{"formula": "gaseous BBr3(NHMe2)", "case": "name: tribromo(dimethylamine)boron", "xc": "binary-encounter-Bethe (BEB) theory on Hartree-Fock orbitals with an ωB97M-V threshold", "remark": "not checked against measurements", "electron ionization (EI) cross-section peak energy [eV]": 67}
{"formula": "gaseous C2HCl3", "case": "name: trichloroethylene", "xc": "binary-encounter-Bethe (BEB) theory on G0W0 levels//ωB97X-D3(BJ)", "remark": "not checked against measurements", "electron ionization (EI) cross-section peak energy [eV]": 71}
{"formula": "gaseous SnCl3(OAc)", "case": "name: (acetato)trichlorotin", "xc": "binary-encounter-Bethe (BEB) theory on G0W0 levels//ωB97X-D3(BJ)", "remark": "not checked against measurements", "electron ionization (EI) cross-section peak energy [eV]": 76}
{"formula": "gaseous GaF3(C2H4)", "case": "name: (ethylene)trifluorogallium", "xc": "binary-encounter-Bethe (BEB) theory on G0W0 levels//ωB97X-D3(BJ)", "remark": "not checked against measurements", "electron ionization (EI) cross-section peak energy [eV]": 102}
{"formula": "gaseous S(OH)2", "case": "name: dihydroxosulfur", "xc": "binary-encounter-Bethe (BEB) theory on G0W0 levels//ωB97X-D3(BJ)", "remark": "not checked against measurements", "electron ionization (EI) cross-section peak energy [eV]": 82}
{"formula": "gaseous AlMe3(NCMe)", "case": "name: (acetonitrile)trimethylaluminium", "xc": "binary-encounter-Bethe (BEB) theory on G0W0 levels//ωB97X-D3(BJ)", "remark": "not checked against measurements", "electron ionization (EI) cross-section peak energy [eV]": 68}
{"formula": "gaseous Sb(OEt)3", "case": "name: triethoxoantimony", "xc": "binary-encounter-Bethe (BEB) theory on G0W0 levels//ωB97X-D3(BJ)", "remark": "not checked against measurements", "electron ionization (EI) cross-section peak energy [eV]": 77}
{"formula": "gaseous Al(CF3)3", "case": "name: tris(trifluoromethyl)aluminium", "xc": "binary-encounter-Bethe (BEB) theory on Hartree-Fock orbitals with an ωB97M-V threshold", "remark": "not checked against measurements; its ionization threshold is unsure", "electron ionization (EI) cross-section peak energy [eV]": 120}
{"formula": "gaseous InMe2(SiMe3)", "case": "name: dimethyl(trimethylsilyl)indium", "xc": "binary-encounter-Bethe (BEB) theory on G0W0 levels//ωB97X-D3(BJ)", "remark": "not checked against measurements", "electron ionization (EI) cross-section peak energy [eV]": 68}
{"formula": "gaseous PbMe", "case": "name: methyllead", "xc": "binary-encounter-Bethe (BEB) theory on G0W0 levels//ωB97X-D3(BJ)", "remark": "not checked against measurements; too low, as an outer core shell is left out", "electron ionization (EI) cross-section peak energy [eV]": 51}
{"formula": "gaseous SiH3(iBu)", "case": "name: isobutylsilane", "xc": "binary-encounter-Bethe (BEB) theory on G0W0 levels//ωB97X-D3(BJ)", "remark": "not checked against measurements", "electron ionization (EI) cross-section peak energy [eV]": 69}
{"formula": "gaseous SiCl2(SMe2)", "case": "name: dichloro(dimethyl sulfide)silicon", "xc": "binary-encounter-Bethe (BEB) theory on G0W0 levels//ωB97X-D3(BJ)", "remark": "not checked against measurements", "electron ionization (EI) cross-section peak energy [eV]": 64}
{"formula": "gaseous AlHFCl", "case": "name: chlorofluorohydridoaluminium", "xc": "binary-encounter-Bethe (BEB) theory on G0W0 levels//ωB97X-D3(BJ)", "remark": "not checked against measurements", "electron ionization (EI) cross-section peak energy [eV]": 76}
{"formula": "gaseous GaMe2(hmds)", "case": "name: (bis(trimethylsilyl)amido)dimethylgallium", "xc": "binary-encounter-Bethe (BEB) theory on G0W0 levels//ωB97X-D3(BJ)", "remark": "not checked against measurements", "electron ionization (EI) cross-section peak energy [eV]": 70}
{"formula": "gaseous SiH3Br", "case": "name: bromosilane", "xc": "binary-encounter-Bethe (BEB) theory on G0W0 levels//ωB97X-D3(BJ)", "remark": "not checked against measurements", "electron ionization (EI) cross-section peak energy [eV]": 60}
{"formula": "gaseous AsH2(NEt2)", "case": "name: (diethylamino)arsine", "xc": "binary-encounter-Bethe (BEB) theory on G0W0 levels//ωB97X-D3(BJ)", "remark": "not checked against measurements", "electron ionization (EI) cross-section peak energy [eV]": 69}
{"formula": "gaseous InMe(SMe)", "case": "name: (methanethiolato)(methyl)indium", "xc": "binary-encounter-Bethe (BEB) theory on G0W0 levels//ωB97X-D3(BJ)", "remark": "not checked against measurements", "electron ionization (EI) cross-section peak energy [eV]": 66}
{"formula": "gaseous In(dmp)", "case": "name: (3-dimethylaminopropyl)indium", "xc": "binary-encounter-Bethe (BEB) theory on G0W0 levels//ωB97X-D3(BJ)", "remark": "not checked against measurements", "electron ionization (EI) cross-section peak energy [eV]": 70}
{"formula": "gaseous BiPh2", "case": "name: diphenylbismuth", "xc": "binary-encounter-Bethe (BEB) theory on G0W0 levels//ωB97X-D3(BJ)", "remark": "not checked against measurements", "electron ionization (EI) cross-section peak energy [eV]": 66}
{"formula": "gaseous MgCp(OSiMe3)", "case": "name: (cyclopentadienyl)(trimethylsiloxo)magnesium", "xc": "binary-encounter-Bethe (BEB) theory on Hartree-Fock orbitals with an ωB97M-V threshold", "remark": "not checked against measurements", "electron ionization (EI) cross-section peak energy [eV]": 73}
{"formula": "gaseous Si(CH2Ph)Cl3", "case": "name: (benzyl)trichlorosilane", "xc": "binary-encounter-Bethe (BEB) theory on G0W0 levels//ωB97X-D3(BJ)", "remark": "not checked against measurements", "electron ionization (EI) cross-section peak energy [eV]": 70}
{"formula": "gaseous SiH(OH)", "case": "name: hydrido(hydroxo)silicon", "xc": "binary-encounter-Bethe (BEB) theory on G0W0 levels//ωB97X-D3(BJ)", "remark": "not checked against measurements", "electron ionization (EI) cross-section peak energy [eV]": 68}
{"formula": "gaseous Bi(OMe)2", "case": "name: dimethoxobismuth", "xc": "binary-encounter-Bethe (BEB) theory on G0W0 levels//ωB97X-D3(BJ)", "remark": "not checked against measurements", "electron ionization (EI) cross-section peak energy [eV]": 73}
{"formula": "gaseous TeCl(NEt2)", "case": "name: chloro(diethylamido)tellurium", "xc": "binary-encounter-Bethe (BEB) theory on G0W0 levels//ωB97X-D3(BJ)", "remark": "not checked against measurements", "electron ionization (EI) cross-section peak energy [eV]": 67}